Simulation summary

formula, symmetry, case, functional, result
TiCoZn, "Cmcm, orthorhombic", -, r2SCAN, density 7.202 g/cm³; mean distance to the nearest neighbour 2.477 Å; lattice constant a 3.953 Å; lattice constant b 8.233 Å; lattice constant c 4.880 Å; mean distance from the Ti site to its 15 nearest neighbours 2.837 Å
CdZn3Se4, "P-4m2, tetragonal", -0.75% biaxial strain in the (110) plane, Stillinger-Weber (force field), lowest optical phonon at the zone centre (negative if imaginary) 61.09 cm⁻¹